Calculated properties

Crystal	Case	Functional	Remark	Smallest pseudocubic lattice constant [Å]	Intermediate pseudocubic lattice parameter [Å]	Longest edge of the pseudocubic cell [Å]
antipolar orthorhombic (Pbca) HfO2 with Si on 6.25% of the cation sites and Sn on 6.25% of the cation sites	stress-free, one quasi-random Hf28Si2Sn2O64 cell	DFT (LDA)	not checked against measurements	4.929	4.999	5.141
polar o-HfO2 with 6.25% of the cations replaced by Ba and 3.12% of the O sites left vacant as compensation	coherent with the (001) plane of the polar phase at +2% biaxial strain, in its own most stable orientation, one SQS supercell (Hf30Ba2O62)	r2SCAN+rVV10	not checked against measurements	4.974	5.114	5.384
monoclinic (P21/c) HfO2 with Mg on 3.12% of the cation sites and Mo on 3.12% of the cation sites	stress-free, one quasi-random Hf30MgMoO64 cell	r2SCAN+rVV10	not checked against measurements	5.082	5.172	5.253
antipolar orthorhombic Pbca ZrO2 with a gallium cation fraction of 12.5% and a compensating oxygen-vacancy concentration of 3.12% of O sites	coherent with the (001) plane of the polar phase at -2% biaxial strain, in its own most stable orientation, one SQS supercell (Zr28Ga4O62)	r2SCAN+rVV10	not checked against measurements	4.942	5.157	5.211
polar o-ZrO2 with 12.5% of the cations replaced by Sc and 3.12% of the O sites left vacant as compensation	coherent with the (001) plane of the polar phase at +2% biaxial strain, in its own most stable orientation, one SQS supercell (Zr28Sc4O62)	DFT-PBEsol	not checked against measurements	4.995	5.154	5.323
antipolar orthorhombic Pbca Hf0.5Zr0.5O2 with a scandium cation fraction of 12.5% and a compensating oxygen-vacancy concentration of 3.12% of O sites	coherent with the (001) plane of the polar phase at 0% biaxial strain, in its own most stable orientation, one SQS supercell (Hf14Zr14Sc4O62)	DFT (LDA)	not checked against measurements	5.006	5.034	5.142
antipolar orthorhombic Pbca ZrO2 with a gallium cation fraction of 6.25% and a compensating oxygen-vacancy concentration of 1.56% of O sites	coherent with the (001) plane of the polar phase at -3% biaxial strain, in its own most stable orientation, one SQS supercell (Zr30Ga2O63)	DFT-PBEsol	not checked against measurements	4.890	5.090	5.275
antipolar orthorhombic Pbca ZrO2 with an aluminum cation fraction of 12.5% and a compensating oxygen-vacancy concentration of 3.12% of O sites	coherent with the (111) plane of the polar phase at +2% biaxial strain, in its own most stable orientation, one SQS supercell (Zr28Al4O62)	DFT-PBEsol	not checked against measurements; the antipolar phase is strongly distorted	5.075	5.105	5.151